Simulation summary

Task: estimate the PET-OMat-S+D3(BJ) (machine-learned potential) result for HgMgSe3Zn [P6_3mc, No. 186] (at a pressure of 6 GPa).
Answer: average volume per atom 23.6 Å3/atom